DFT results

According to r2SCAN meta-GGA, Hf6 In1 Zn5 (space group Immm) has a formation energy from the elements of -0.20 eV/atom.
At the r2SCAN meta-GGA level, Au1 Ir1 Se3 Sn1 (space group Cmcm) shows a formation energy from the elements of -0.27 eV/atom.
According to r2SCAN meta-GGA, Fe1 Hf1 Mn1 Nb1 (space group F-43m) has a formation energy from the elements of -0.01 eV/atom.
According to r2SCAN meta-GGA, Ca2Rh4Ge3Sb (space group P-4m2) has a formation energy from the elements of -0.76 eV/atom.
According to r2SCAN meta-GGA, Ag2 F8 Pb1 Sr1 (space group Pmmm) has a formation energy from the elements of -2.32 eV/atom.
At the r2SCAN meta-GGA level, GdYV2O8 (space group I-4m2) shows a formation energy from the elements of -3.27 eV/atom.
According to r²SCAN+rVV10, Li1 Na3 Np2 Te6 (space group C2/m) has a formation energy from the elements of -1.15 eV/atom.
According to r²SCAN+rVV10, Cu1 O8 Tc2 (space group P-1) has a formation energy from the elements of -1.34 eV/atom.
At the r²SCAN+rVV10 level, Ba1 Cl6 Hg1 Mg1 (space group P312) shows a formation energy from the elements of -1.98 eV/atom.
At the r²SCAN+rVV10 level, Cs5IBr4 (space group I4/mmm) shows a formation energy from the elements of -1.96 eV/atom.
According to r2SCAN meta-GGA, S1 Se1 Y2 (space group R-3m) has a formation energy from the elements of -2.15 eV/atom.
According to r2SCAN meta-GGA, Ho5 P12 Ru19 (space group P-62m) has a formation energy from the elements of -0.95 eV/atom.
At the r2SCAN meta-GGA level, Ag5 Ba1 Ca4 (space group P4/mmm) shows a formation energy from the elements of -0.26 eV/atom.
At the r²SCAN+rVV10 level, Au2 Cl8 Eu1 (space group I422) shows a formation energy from the elements of -1.16 eV/atom.
At the r2SCAN meta-GGA level, Sr2Pd3AgAl4 (space group P-4m2) shows a formation energy from the elements of -0.63 eV/atom.
At the r²SCAN+U level, Cr2 Mo1 O8 Pa1 (space group C2) shows a formation energy from the elements of -2.61 eV/atom.
According to r2SCAN meta-GGA, In4 Mg1 Ni2 (space group R-3m) has a formation energy from the elements of -0.13 eV/atom.
At the r2SCAN meta-GGA level, O14 P4 Rb1 Ru2 (space group P-1) shows a formation energy from the elements of -2.02 eV/atom.
According to r²SCAN+rVV10, La1 Na1 Se4 Sn2 (space group P2/m) has a formation energy from the elements of -1.17 eV/atom.
According to r²SCAN+U, Cs2HgPu3O12 (space group P-1) has a formation energy from the elements of -2.18 eV/atom.
At the r2SCAN meta-GGA level, In1 Mg1 Ni1 (space group Pnma) shows a formation energy from the elements of -0.19 eV/atom.
According to r2SCAN meta-GGA, Ba1 O6 Pt1 W1 (space group P312) has a formation energy from the elements of -2.02 eV/atom.
At the r2SCAN meta-GGA level, As4 Hf1 Ni2 Pd2 Ti1 Zr1 (space group Pm) shows a formation energy from the elements of -0.83 eV/atom.
According to r²SCAN+rVV10, HgI2Br8 (space group C2/m) has a formation energy from the elements of -0.13 eV/atom.
At the r²SCAN+rVV10 level, Ca11 Sb10 (space group I4/mmm) shows a formation energy from the elements of -1.13 eV/atom.
According to r²SCAN+rVV10, Ba2 S6 Ta1 U1 (space group R-3m) has a formation energy from the elements of -1.89 eV/atom.
At the r2SCAN meta-GGA level, Au1 La1 Mg1 Pt1 (space group R3m) shows a formation energy from the elements of -0.94 eV/atom.
According to r2SCAN meta-GGA, Co3 Sc2 Zn1 (space group R-3m) has a formation energy from the elements of -0.30 eV/atom.
At the r2SCAN meta-GGA level, Ag9ZnGa2 (space group P4/mmm) shows a formation energy from the elements of 0.01 eV/atom.
At the r2SCAN meta-GGA level, Ba1 Mg1 Nb1 O6 Y1 (space group P1) shows a formation energy from the elements of -3.26 eV/atom.
According to r2SCAN meta-GGA, F9 Hg1 Li2 Rb3 (space group P-3m1) has a formation energy from the elements of -2.41 eV/atom.
At the r2SCAN meta-GGA level, Fe1 Nb14 W1 (space group P4/mmm) shows a formation energy from the elements of 0.02 eV/atom.